Calculated properties

At the r2SCAN level, interstitial hydrogen in amorphous indium aluminum zinc oxide (In:Al:Zn = 3:1:2) (154-atom model no. 5, EF = E_CBM, chemical potential from ½H2) (remark: a learned potential made the glass; not checked against measurements; the trap may ionise in a larger cell) shows a minimum E_form over sites (q = -1, hydroxyl next to 2 trapped electrons) of 0.46 eV.